YPt3Ga4 (P4/mmm) by r²SCAN → ε_2^inter(3 eV) 8.7, ε_2^inter(5 eV) 6.2